Computed values

Calculations on the reaction SiHCl3(g) → SiHCl2* + Cl* (dissociative adsorption) at neighbouring atoms of two dimers in one row (bare Ge and bare Ge) on otherwise H-passivated Si(001)-2×1 surface (2.36 nm² supercell) with rev-vdW-DF2//r2SCAN+rVV10 (remark: r2SCAN+rVV10 missed its lab check on barriers) yield a ΔE‡ (from the adsorbed state) of 0.15 eV, a ΔE‡ measured from the infinitely separated reactants of -0.26 eV, a reverse activation energy of 1.61 eV and an energetic span of the reaction path (largest rise from any state to a later one) of 0.15 eV.
Calculations on the reaction Ge2H6(g) → GeH3* + GeH3* (dissociative adsorption) at the two atoms of one dimer (bare Si and bare Si) on otherwise Cl-passivated Si(001)-2×1 surface (2.36 nm² supercell) with RPBE//r2SCAN+rVV10 (remark: r2SCAN+rVV10 missed its lab check on barriers; a lower path may exist) yield a ΔE‡ (from the adsorbed state) of 1.20 eV, a ΔE‡ measured from the infinitely separated reactants of 1.13 eV and a reverse activation energy of 2.62 eV.
Calculations on the reaction O-H* + HfCp(OMe)3 → O-Hf(C5H5)(OMe)2* + MeOH (HfCp(OMe)3 = (cyclopentadienyl)trimethoxohafnium) on β-Si3N4(0001) surface terminated with 6.0 OH nm⁻² and 6.0 NH nm⁻² (surface cell area 1.50 nm²) with HSE06-D3(BJ)//r2SCAN+rVV10 (remark: r2SCAN+rVV10 missed its lab check on barriers; the slab has a lower form) yield a barrier height measured from the adsorbed state of 0.28 eV and a transition-state level, with the zero of energy at the separated reactants of -0.92 eV.
Calculations on the reaction BH3(g) → BH2* + H* (dissociative adsorption; BH2 goes to the C atom and H to the Si atom) at an atom of a step's edge and the lower terrace's nearest (bare C and bare Si) on 4H-SiC(0001) with bilayer-height steps and H termination away from the reaction site (2.62 nm² supercell) with r2SCAN+rVV10 (remark: this method missed its lab check on barriers; no saddle was found) yield an energy barrier measured from the start of the path of 0.00 eV.
With r2SCAN+rVV10, we obtain for the reaction C3H9Si* + H2O → C3H10OSi + H* at a full inhibitor layer of (dimethylamino)trimethylsilane (bound by SiMe3(NMe2) + H* → SiC3H9* + C2H7N; 2.5 per nm²) on amorphous HfO2 with 6.7 OH/nm² (surface cell area 1.19 nm²) (remark: this method missed its lab check on layers' densities and losses; a higher saddle may lie on the way; one patch of a glass that a learned potential made) a barrier height measured from the adsorbed state of 1.83 eV and a transition-state level, with the zero of energy at the separated reactants of 0.81 eV.
With optB88-vdW//r2SCAN+rVV10, we obtain for the reaction O-H* + Mo(NMe2)4 → O-Mo(NMe2)3* + HNMe2 (Mo(NMe2)4 = tetrakis(dimethylamido)molybdenum) at a full inhibitor layer of bis(dimethylamino)dimethylsilane (bound by SiMe2(NMe2)2 + H* → SiC4H12N* + C2H7N; 1.8 per nm²), less one molecule per cell, on amorphous Al2O3 with 7.2 OH per nm² (1.11 nm² cell) (remark: not checked against measurements; an unconfirmed saddle; its electronic state is in doubt; one patch of a glass that a learned potential made; the slab has a lower form) a barrier height measured from the adsorbed state of 0.59 eV.
Calculations on the reaction TiBr4 → TiBr3* + Br* on bare Ru(0001) slab (surface cell area 1.01 nm²) with optB88-vdW//r2SCAN+rVV10 (remark: r2SCAN+rVV10 missed its lab check on barriers; a higher saddle may lie on the way; other bonds change too; the adsorbed molecule has a nearly broken bond) yield a barrier height measured from the adsorbed state of 0.05 eV.
With ωB97M-V//r2SCAN+rVV10, we obtain for the reaction O-H* + Ru(chd)(CO)3 → O-Ru(CO)3(chd·H)* (Ru(chd)(CO)3 = tricarbonyl(1,3-cyclohexadiene)ruthenium) on amorphous SiO2 with 4.1 OH/nm² (surface cell area 1.45 nm²) (remark: r2SCAN+rVV10 missed its lab check on barriers; an approximate top, which may be no true saddle; one patch of a glass that a learned potential made; the slab has a lower form) a barrier height measured from the adsorbed state of 0.86 eV and a transition-state level, with the zero of energy at the separated reactants of -0.10 eV.
With r2SCAN+rVV10, we obtain for the reaction Si-O + H2O → Si-OH + H-O of one molecule with one Si-O bond in a-Hf2Si2O5N2 (for one 1.7 Å bond taken as typical, between an attacked Si with 3 O and 1 N nearest neighbours and a leaving O with 2 Si and 1 Hf at 121° and 127° to the bond) (remark: barely checked against measurements; a learned potential made the glass; other bonds change too; probably about 0.2 eV too low, to judge by coupled cluster on molecules; the search is unsure in glasses with a metal; includes the molecule's move from another atom, where it may react more easily) an activation energy E_a from the lowest-energy pre-reaction state at the bond of 2.03 eV.
With RPBE//r2SCAN+rVV10, we obtain for the reaction H2 → H* + H* (dissociative adsorption) on bare TiN(100) (1.16 nm² cell) (remark: r2SCAN+rVV10 missed its lab check on barriers; its electronic state is in doubt) a ΔE‡ (from the adsorbed state) of 0.94 eV and an energetic span of the reaction path (largest rise from any state to a later one) of 1.02 eV.
Calculations on the reaction Al(CH3)3(g) → Al(CH3)2* + CH3* (dissociative adsorption; Al(CH3)2 goes to the Ga atom and CH3 to the As atom) at two top atoms that surface each other across a trough (bare Ga and bare As) on adsorbate-free GaAs(110) (1.35 nm² supercell) with RPBE//r2SCAN+rVV10 (remark: r2SCAN+rVV10 missed its lab check on barriers) yield a ΔE‡ (from the adsorbed state) of 2.04 eV, a ΔE‡ measured from the infinitely separated reactants of 2.04 eV and a reverse activation energy of 1.08 eV.
Calculations on the reaction GeH4(g) → GeH3* + H* (dissociative adsorption; GeH3 goes to the P atom and H to the Si atom) at the two atoms of one dimer (bare Si and bare P) on clean Si(001)-(2×1) (2.36 nm² supercell) with RPBE//r2SCAN+rVV10 (remark: r2SCAN+rVV10 missed its lab check on barriers) yield a ΔE‡ (from the adsorbed state) of 0.36 eV, a ΔE‡ measured from the infinitely separated reactants of 0.54 eV, a reverse activation energy of 1.55 eV and an energetic span of the reaction path (largest rise from any state to a later one) of 0.54 eV.
With rev-vdW-DF2//r2SCAN+rVV10, we obtain for the reaction Hf(NEtMe)4 → C12H31HfN4* + H* (by C-H scission; Hf(NEtMe)4 = tetrakis(ethylmethylamido)hafnium) on bare Pt(111) slab (surface cell area 1.07 nm²) (remark: r2SCAN+rVV10 missed its lab check on barriers; crowded by its periodic images; its electronic state is in doubt) a barrier height measured from the adsorbed state of 0.70 eV and a transition-state level, with the zero of energy at the separated reactants of -2.70 eV.
Calculations on the reaction O-H* + SiMe2(NMe2)2 → O-SiMe2(NMe2)* + HNMe2 (SiMe2(NMe2)2 = bis(dimethylamino)dimethylsilane) on amorphous TiO2 with 4.1 OH/nm² (surface cell area 1.46 nm²) with r2SCAN+rVV10 (remark: this method missed its lab check on barriers; one patch of a glass that a learned potential made; the saddle may be that of another motion) yield a barrier height measured from the adsorbed state of 0.35 eV and a transition-state level, with the zero of energy at the separated reactants of -1.03 eV.
With r2SCAN+rVV10, we obtain for the etch step *OH + *OH → *O + H2O(g) (H2O forming from OH and a neighbouring OH; once the site has reacted with 2 HCl) on pristine MgO(100) (cell area 1.41 nm²) (remark: not checked against measurements; a higher saddle may lie on the way; the initial surface may have a lower form; the saddle covers only a later part of the step) a ΔE‡ of 2.18 eV.
With HSE06-D3(BJ)//r2SCAN+rVV10, we obtain for the reaction Ga(C2H5)3(g) → Ga(C2H5)2* + C2H5* (dissociative adsorption; Ga(C2H5)2 goes to the P atom and C2H5 to the In atom) at the two atoms of one dimer (bare In and bare P) on clean InP(001)-2×4 with mixed dimers (2.77 nm² cell) (remark: r2SCAN+rVV10 missed its lab check on barriers; a lower path may exist) a ΔE‡ (from the adsorbed state) of 0.50 eV, a ΔE‡ measured from the infinitely separated reactants of -0.78 eV and a reverse activation energy of 0.81 eV.
With r2SCAN+rVV10, we obtain for the reaction H* + H* → H2(g) (recombinative desorption) at two neighbouring top atoms (N-H and N-H) on GaN(000-1) surface with hydrogen adatoms (θ_H = 0.75 ML, cell area 1.05 nm²) (remark: this method missed its lab check on barriers; a lower path may exist; a spin crossing wasn't calculated; an unconfirmed saddle) a barrier height of 5.40 eV.
Calculations on the reaction Et2S2 → C2H5S* + C2H5S* (Et2S2 = diethyl disulfide) on bare Cu(111) slab (surface cell area 0.88 nm²) with optB88-vdW//r2SCAN+rVV10 (remark: r2SCAN+rVV10 missed its lab check on barriers; crowded by its periodic images) yield a barrier height measured from the adsorbed state of 0.19 eV and a transition-state level, with the zero of energy at the separated reactants of -1.01 eV.
With rev-vdW-DF2//r2SCAN+rVV10, we obtain for the reaction NH2* + H* → NH* + H2(g) (elimination from an adsorbed fragment; the group's H leaves with the other site's H) at two neighbouring top atoms (Al-NH2 and Al-H) on (0001) surface of AlN, hydrogen-terminated away from the reaction site (θ_H = 0.75 ML, cell area 1.00 nm²) (remark: not checked against measurements; the surface rearranged as it relaxed) a barrier height of 1.35 eV and an activation energy of the reverse reaction starting from the adsorbed products of 0.82 eV.
Calculations on the etch step *AlBr2 + *Br → AlBr3(g) (the Al is an adatom, and takes Br from the terrace) on Al(111) with a terrace Br density of 0.9 per nm² (1.10 nm² supercell) with r2SCAN+rVV10 (remark: not checked against measurements) yield an energy barrier from the start of the reaction path of 0.07 eV, an E_a,rev (from the adsorbed products) of 0.33 eV and an effective activation energy E_a,eff (largest uphill climb from any state to a later one, desorption included) of 1.36 eV.
With rev-vdW-DF2//r2SCAN+rVV10, we obtain for the reaction Ru(EtCp)(NC4H4) → C11H12NRu* + H* (by C-H scission; Ru(EtCp)(NC4H4) = (ethylcyclopentadienyl)(pyrrolyl)ruthenium) on Cu2O(100) with 5.6 bridging OH/nm² (model of native copper oxide) (surface cell area 1.43 nm²) (remark: r2SCAN+rVV10 missed its lab check on barriers) a barrier height measured from the adsorbed state of 1.54 eV and a transition-state level, with the zero of energy at the separated reactants of 0.57 eV.